Simulation summary

crystal  system  theory  remark  Ea for the wall step through the defect, easier direction [eV]  activation energy of the single wall step that crosses the defect, taken in the harder direction [eV]  overall barrier to wall passage through the defect, lower-barrier direction [eV]  overall energy barrier for the domain wall to pass the defect, harder direction [eV]
N in place of O at the 180° domain wall on (010) in polar orthorhombic (Pca21) HfO2  with the tetragonal pattern kept and the polar layers in register, charge -1, defect at (0.25, 0.25, 0.25) of the non-polar parent's cell, 4-fold O site, one defect per 53 Å² of wall, wall moving with oxygen staying in its cation tetrahedron  LDA on r2SCAN+rVV10 geometries  not checked against measurements; uncorrected for its images' field, which can attract the wall  0.196  0.405  0.412  0.418